DFT results

the reaction Ir(acac)3* → Ir(acac)2* + acac* on Ir(111) precovered with 11.2 Al per nm², 1.61 nm² cell, acac: acetylacetonate by rev-vdW-DF2 (remark: this method missed its lab check on clean surfaces' barriers; the surface itself rearranges; the layer rearranges into a higher form than its reference, and a lower one may exist; the search may have missed a lower arrangement of the layer; the clean surface was searched harder than the layer; DFT didn't follow the whole path; the clean surface's value is doubtful; it binds differently on the clean surface) => TS energy shift, covered minus clean surface, gas-referenced -2.21 eV
N2H4* → NH2NH* + H* on Ru(0001) with 3.1 Me-amd per nm², 1.59 nm² cell, Me-amd: N,N'-dimethylacetamidinate by RPBE//rev-vdW-DF2 (remark: the clean surface's cell may differ in width) => TS energy shift, covered minus clean surface, gas-referenced 1.40 eV
reaction Rh(CH2CHCHCH2)(Cp)* → Rh(CH2CHCCH2)(Cp)* + H* on Rh(111) precovered with 1.9 (Cp) per nm², 1.57 nm² cell by rev-vdW-DF2 (remark: this method missed its lab check on clean surfaces' barriers; DFT didn't follow the whole path; it binds differently on the clean surface) => TS energy shift, covered minus clean surface, gas-referenced 1.25 eV